NaNi4(CO3)3(OH)3·3H2O (P63): calculated and measured properties

Density: expt.: 3.18 g/cm³ (kambaldaite, measured specific gravity) | calculated: r2SCAN+U+rVV10 3.26 g/cm³; r2SCAN+U 3.2 g/cm³